First-principles data

compound	space group	case	method	remark	result
intermetallic PtAl	P213	freestanding 4.88-nm-thick (100)-oriented thin film, at 300 K, transport along the less conducting in-plane <100> axis, 40 atomic layers thick, two Al/Pt surfaces each cut 0.92 Å above the adjacent Al/Pt layer	r²SCAN	not checked against measurements	Sharvin conductance per width G_Sh/W at a Fermi-level offset of -0.2 eV 19.2 G₀/nm; Sharvin conductance per width G_Sh/W at a Fermi-level offset of -0.1 eV 13.0 G₀/nm; Sharvin conductance per width G_Sh/W at a Fermi-level offset of +0.1 eV 9.72 G₀/nm; Sharvin conductance per width G_Sh/W at a Fermi-level offset of +0.2 eV 9.73 G₀/nm
GaSb (F-43m) with C replacing 3.12% of the Sb atoms (5.5×10²⁰ cm⁻³)	-	ordered doping with neutral centers, lattice parameters constrained to undoped r2SCAN+rVV10 values, excluding spin-orbit coupling	LAK on r²SCAN geometries	not checked against measurements	E_F depth below E_V (undoped host in the RBA, same hole density p) 0.255 eV; Fermi-level DOS of the undoped crystal in the rigid-band approximation (RBA) at the same hole density p 3.4e+21 per eV per cm³
reaction AlH(CH3)2* → AlH(CH3)* + CH3* on Al-terminated θ-CuAl2(001) precovered with 2.2 Me-amd per nm²	-	1.83 nm² cell, Me-amd: N,N'-dimethylacetamidinate	rev-vdW-DF2	the layer has a lower arrangement that the search missed; the layer rearranges into a lower form than its reference	Al-C separation at the saddle point for the dissociating bond 2.79 Å; magnitude of the imaginary vibrational wavenumber at the saddle point, slab kept rigid 68 cm⁻¹; ZPE correction to E_a,fwd -0.02 eV
clean RuO2(110) surface	-	ordered monolayer of the phosphonic acid C8H19O3P (R-PO(OH)2 → RPO3H* + H*, R = octyl, H* on a surface anion)	r²SCAN+rVV10 on rev-vdW-DF2 geometries	this kind of calculation missed its lab check; r2SCAN+rVV10's magnetism here may be an artefact; at one density or more, not every molecule is bonded to the surface; at one density or more, protons moved, so the layer isn't quite the equation's product; at one density or more, without spin, though the layer may be magnetic	most stable coverage by energy per molecule (among 2.55, 3.4 and 5.1) 2.55 molecules/nm²